Q: What does HSE06 give for interstitial iron close to the interface of SiO₂ with the (001) face of silicon (model 2) (1.5 Å into the Si from interface 1, bonded to 4 O at charge +2, bonded to 6 Si at charge -2) (remark: one site in one model; includes a wider rearrangement of the stack; the defect moves or rebonds away from this site; a charge may be bound only by the small cell; its depth differs with its charge)?
A: The thermodynamic charge-state transition energy (+2/+1) from the top of the silicon valence band is 0.15 eV, the (+2/+1) charge transition level below the CBM of Si is 0.98 eV, the (+2/+1) charge transition level above the a-SiO₂ VBM is 3.91 eV and the separation between the amorphous SiO₂ conduction-band edge and the +2/+1 trap level, EC − Et is 3.56 eV.

Task: estimate the HISS result for a threefold-coordinated Si defect (bonded to three Si) to which O is added, near the interface of HfSiO₄ on (001)-oriented Si (0.6 Å from the bottom HfSiO₄/Si(001) interface (interface 2), on the Si side) (remark: one site in one model; a metastable level in HSE06; a lower structure may be missing; the passivant also bonds to other atoms; the defect moves or rebonds away from this site; its rebonding leaves an atom further out short of a bond; the same calculation in HSE06 missed its lab check).
Answer: thermodynamic charge-state transition energy (+1/0) from the top of the silicon valence band 0.59 eV